DFT results

Within DFT-PBEsol, S substituting for Br in CsTlBr2 [R-3m] (1 in 14) is found to have a net spin magnetic moment per cell of 1 μB and a maximum local spin moment of 0.426 μB.
Within DFT-PBEsol, a neutral In-on-As antisite (site 3 of 5) in In7AlAs5Sb3 [Pm] (32-atom cell) (remark: doubtful) is found to have a net spin magnetic moment per cell of 0.294 μB and a maximum local spin moment of 0.035 μB.
Mn substituting for Si (site 1 of 7) in 21R-SiC [R3m] (14.3% Mn) was studied in mBEEF, where its net spin magnetic moment per cell equals 2.951 μB and its maximum local spin moment equals 3.042 μB.
Within DFT-HSE06, Ag replacing Mg (Ag_Mg) in rhombohedral Mg₂Ti₃AlS₈ [R-3m] (1 in 4) is found to have a net spin magnetic moment per cell of 5 μB and a maximum local spin moment of 0.858 μB.
triclinic NbGa₅Se₉ [P1] (far pair) was studied in WC, where its net spin magnetic moment per cell equals 4 μB and its maximum local spin moment equals 1.157 μB.
The neutral H interstitial (Hᵢ) in triclinic MnCr₂Se₄ [P-1] (28-atom cell) was studied in DFT-PBEsol, where its net spin magnetic moment per cell equals 1 μB and its maximum local spin moment equals 3.874 μB.
Ag replacing Li (Ag_Li) in orthorhombic LiMnO₂ [Fddd] (1 in 8) was studied in r2SCAN+rVV10, where its net spin magnetic moment per cell equals 0.000 μB and its maximum local spin moment equals 3.413 μB.
Within BEEF-vdW, Ag replacing Mg (Ag_Mg) in alpha-Mg₂C₃ (1 in 16) (remark: doubtful: the moment doesn't fit the electron count, so bands are partly filled on this k-mesh) is found to have a net spin magnetic moment per cell of 0.777 μB and a maximum local spin moment of 0.067 μB.